Calculated properties

PBE0-D3(BJ)//ωB97X-D3(BJ) run on electron ionization of gaseous MnO with loss of a neutral oxygen atom to leave Mn⁺ + 2e⁻ (remark: not checked against measurements) finished: reaction threshold energy from thermochemistry at 0 K = 11.09 eV
PBEsol (partly with r2SCAN force constants) + T-matrix and Boltzmann transport run on GaAs, scandium-for-gallium substitution (Sc_Ga), uncharged defects, concentration 1×10^20 cm^-3 (remark: the same calculation in r2SCAN missed its lab check; from a small supercell, whose images affect the defect strongly) finished: lattice thermal conductivity κ_L at 300 K for a boundary mean free path of 20 nm = 4.99 W/(m·K), lattice thermal conductivity κ_L at 300 K for a boundary mean free path of 100 nm = 9.16 W/(m·K), lattice thermal conductivity κ_L at 300 K for a boundary mean free path of 1000 nm = 14.6 W/(m·K)
RPBE//rev-vdW-DF2 run on cyclo[C(CCH2)CCHCHCH](ads) on NiAl(110), Al/Ni-terminated (remark: the same calculation in rev-vdW-DF2 missed its lab check) finished: formation energy referenced to gas-phase CH4 and H2 = 10.77 eV
a collision-limit estimate on ωB97M-V//PBE0-D3(BJ) with Lindemann falloff run on gas-phase reaction CH3C(CH2)NH2 → CH2C(CH2)NH2 + H (remark: not checked against measurements) finished: common logarithm of an upper bound to k in s⁻¹ at 300 °C, N2 bath gas at 100 Pa = -17.7